Calculated properties

[r2SCAN+rVV10] Rb2NbI2Cl4 (Fmmm): c-axis electron effective mass = 0.83 m0, effective mass of electrons along the crystallographic a axis = 1.2 m0
[r²SCAN] SrRhAsF (P4/nmm): Rh atomic magnetic moment μ(Rh) = 0.29 Bohr magnetons
[r2SCAN with spin–orbit coupling] Rb2CaHfTe4 (P2/m): spin splitting ΔEVB = 0.00 meV, k-linear spin-splitting coefficient of the valence band = 0.00 eV Å, magnitude of the conduction-band spin splitting = 0.00 meV, spin-splitting strength α in the conduction band = 0.00 eV Å
[r2SCAN+U] Ca2MgPuO6 (P21/c): Pu atomic magnetic moment μ(Pu) = 2.10 Bohr magnetons
[HSE06] C₁₀H₁₀N₂O (P1̄): calculated energy gap = 3.69 eV
[r²SCAN] Hf₃Pd₄In₂ (P3̄m1): imaginary part of the dielectric constant due to interband transitions at 3 eV = 12, imaginary part of the dielectric constant due to interband transitions at 5 eV = 9.8
[r2SCAN+rVV10] CsAg₃Se₂ (C2/m): n(Cs 5p) per atom summed over filled states = 6.0, normalized first moment of the occupied Cs 5p projected density of states about the VBM = -8.78 eV, n(Ag 4d) per atom summed over filled states = 9.8, normalized first moment of the occupied Ag 4d projected density of states about the VBM = -4.01 eV, n(Se 4p) per atom summed over filled states = 5.0, normalized first moment of the occupied Se 4p projected density of states about the VBM = -2.57 eV
[r²SCAN] Mg₂PSe (R3m): electronic band gap at the r2SCAN level without SOC = 0.84 eV
[r²SCAN] BaCuTiS₃ (Cmcm): absolute difference between majority- and minority-spin VBM energies = 0.56 eV, CBM offset between the two spin channels = 0.33 eV
[r²SCAN] ZnZr₄S₈ (R3̄m): ⟨ε2^inter⟩ (800–2500 nm) = 5.9
[r²SCAN] Sr₃Sn₂S₇ (Pbam): n(Sn 5s) per atom summed over filled states = 1.2, normalized first moment of the occupied Sn 5s projected density of states about the VBM = -7.93 eV, n(Sn 5p) per atom summed over filled states = 2.0, n(S 3p) per atom summed over filled states = 5.0, normalized first moment of the occupied S 3p projected density of states about the VBM = -1.69 eV
[r²SCAN] Rb₃Gd(PO₄)₂ (P3̄m1): formation energy from the elements = -2.77 eV atom⁻¹